Computed values

When the etch step (*Si)2SiCl2 → the surface without it + SiCl2(g) (SiCl2 leaving; once the site has reacted with 1 HCl) on Si(111) with one H on each top Si atom (surface unit cell of 1.15 nm²) is calculated with r2SCAN+rVV10 (remark: the saddle may be that of another motion), the zero-point correction to the activation barrier is -0.09 eV. We ran r2SCAN+rVV10 on the reaction Si2H6(g) → Si2H5* + H* (dissociative adsorption; Si2H5 goes to the C atom and H to the Si atom) at the two atoms of one dimer (bare Si and bare C) on clean Si(001)-(2×1) surface (surface cell area 2.36 nm²) and found that its zero-point correction to the activation barrier (from the adsorbed state) is -0.01 eV, its zero-point correction to the transition-state energy (relative to the separated reactants) is 0.02 eV, its zero-point correction to the adsorption energy before reaction is 0.02 eV and its zero-point correction to the reaction energy (from the separated reactants to the product) is 0.06 eV. We ran r2SCAN+rVV10 on the reaction Ga-O-H* + HfCl4 → Ga-O-HfCl3* + HCl (next cycle's ligand exchange; following O-H* + GaMe3 → O-GaMe2* + CH4 and then O-GaMe2* + H2O → O-GaMe(OH)* + CH4 and then O-GaMe(OH)* + H2O → O-Ga(OH)2* + CH4; the grafted Ga is bonded to one O and one OH of the surface) on α-cristobalite SiO2(101) terminated by 4.9 non-geminal single silanol groups per nm² (surface cell area 1.63 nm²) and found that its zero-point correction to the activation barrier (from the adsorbed state) is -0.10 eV, its zero-point correction to the transition-state energy (relative to the separated reactants) is -0.08 eV, its zero-point correction to the adsorption energy before reaction is 0.02 eV and its zero-point correction to the reaction energy (from the separated reactants to the separated products) is -0.11 eV. When the reaction AsH3(g) → AsH2* + H* (dissociative adsorption) at the two atoms of one dimer (bare Ge and bare Ge) on clean Si(001)-(2×1) surface (surface cell area 2.36 nm²) is calculated with r2SCAN+rVV10 (remark: the adsorbed state is at another site), the zero-point correction to the activation barrier (from the adsorbed state) is -0.09 eV and the zero-point correction to the adsorption energy before reaction is 0.07 eV. We ran r2SCAN+rVV10 on the reaction O-Hf(OMe)3* + H2O → O-Hf(OH)(OMe)2* + MeOH (co-reactant's ligand exchange; following O-H* + Hf(OMe)4 → O-Hf(OMe)3* + MeOH; the grafted Hf is bonded to two O of the surface) on hydroxylated monoclinic HfO2(-111) with 2.3×10¹⁴ cm⁻² terminal and 2.3×10¹⁴ cm⁻² bridging OH groups (surface cell area 1.31 nm²) and found that its zero-point correction to the activation barrier (from the adsorbed state) is -0.14 eV, its zero-point correction to the transition-state energy (relative to the separated reactants) is -0.01 eV, its zero-point correction to the adsorption energy before reaction is 0.13 eV and its zero-point correction to the reaction energy (from the separated reactants to the separated products) is 0.02 eV. When the reaction N-Ta(NMe2)4* + NH3 → N-Ta(NH2)(NMe2)3* + HNMe2 (co-reactant's ligand exchange; following N-H* + Ta(NMe2)5 → N-Ta(NMe2)4* + HNMe2; the grafted Ta is bonded to one NH of the surface) on β-Si3N4(0001) substrate with reactive-site densities of 6.0 NH2/nm² and 6.0 NH/nm² (surface cell area 1.50 nm²) is calculated with r2SCAN+rVV10, the zero-point correction to the activation barrier (from the adsorbed state) is -0.07 eV, the zero-point correction to the transition-state energy (relative to the separated reactants) is -0.01 eV, the zero-point correction to the adsorption energy before reaction is 0.07 eV and the zero-point correction to the reaction energy (from the separated reactants to the separated products) is 0.05 eV. We ran r2SCAN+rVV10 on the etch step *TiCl + HCl(g) → *TiCl-Cl + H (on 1 O) (HCl splitting its H-Cl bond; once the site has reacted with 1 HCl) on clean anatase TiO2 (101) slab (surface unit cell of 1.16 nm²) (remark: the saddle covers only a later part of the step) and found that its zero-point correction to the activation barrier (from the adsorbed state) is -0.03 eV and its zero-point correction to the transition-state energy (relative to the separated reactants) is 0.02 eV. We ran r2SCAN+rVV10 on the etch step (*Ge)GeCl3 + *Ge-Cl → *Ge-*Ge + GeCl4(g), where the two that stay were already bonded before the step (GeCl4 leaving, with a neighbour's Cl; once the site has reacted with 2 Cl2) on mono-Cl-terminated Ge(100)-(2×1) (one Cl bonded to each dimer atom) (surface unit cell of 1.28 nm²) (remark: includes the strain of a crowded layer) and found that its zero-point correction to the activation barrier is -0.03 eV and its zero-point correction to the reaction energy (to the separated products) is -0.03 eV. We ran r2SCAN+rVV10 on the reaction H* + H* → H2(g) (recombinative desorption) at the two atoms of one dimer (Si-H and Si-H) on otherwise clean Si0.75Ge0.25(001)-(2×1) coherently strained to Si (−1.0% strain) (surface cell area 2.36 nm²) (remark: one random arrangement of the alloy) and found that its zero-point correction to the activation barrier is -0.10 eV and its zero-point correction to the reaction energy (to the separated products) is -0.16 eV. We ran r2SCAN+rVV10 on the reaction In (adatom) + Ge (top layer) → In (top layer) + Ge (adatom) (an adatom's exchange into the top layer) on clean Si(001)-2×1, with its top layer of Ge (2.36 nm² cell) (remark: its electronic state is in doubt) and found that its zero-point correction to the activation barrier is -0.02 eV. We ran r2SCAN+rVV10 on the reaction MoO2Cl* → MoO2* + Cl* (further dissociation; following MoO2Cl2 → MoO2Cl* + Cl*; the grafted Mo is bonded to one N and one Ti of the surface) on pristine TiN(100) surface (surface cell area 1.16 nm²) (remark: other bonds change too) and found that its zero-point correction to the activation barrier is -0.01 eV and its zero-point correction to the reaction energy is -0.01 eV. When the ligand transfer F* + AlCl(CH3)2 → CH3* + AlFCl(CH3), which hands CH3 to a top Al atom (originally bonded to 6 F) on alpha-AlF3 (01-12), 6-fold coordinated site (surface unit cell of 1.92 nm²) is calculated with r2SCAN+rVV10 (remark: the saddle may be that of another motion), the zero-point correction to the activation barrier (from the adsorbed state) is -0.01 eV and the zero-point correction to the transition-state energy (relative to the separated reactants) is 0.05 eV. We ran r2SCAN+rVV10 on the reaction In (second layer) + Si (top layer) → In (top layer) + Si (second layer) (direct exchange between the top two layers; the two bonded atoms swap places directly, with no adatom or vacancy to help) on clean Si(001)-2×1, strained by +1.5% in its plane (2.44 nm² cell) and found that its zero-point correction to the activation barrier is -0.04 eV and its zero-point correction to the reaction energy is 0.01 eV. We ran r2SCAN+rVV10 on the reaction AlMe2* → AlMe* + Me* (further dissociation; following AlMe3 → AlMe2* + Me*; the grafted Al is bonded to three Ru of the surface) on bare Ru(0001) facet (surface cell area 1.01 nm²) (remark: a ligand had already left the adsorbed group, unlike in the equation; the starting fragment isn't quite the equation's; the surface rearranged as it relaxed) and found that its zero-point correction to the activation barrier is -0.03 eV.